## Li2N3 (lithium nitride) in C2/m
LDA results
formation energy: -0.26 eV/atom